Simulation summary

crystal; symmetry; system; method; electron affinity [eV]
Bi2SeO6(1 1 0) slab; Ccce; 10.7 Å slab; DFT (r2SCAN); 3.6
NaCaClBr2(1 0 0) slab; Cmcm; 6.2 Å slab; HSEsol; 1.6